DFT results

rocksalt LiH, point defect Ni(Li), 6.25% Ni doping; r2SCAN meta-GGA; mean distance between the dopant and its 6 nearest neighbours 1.801 Å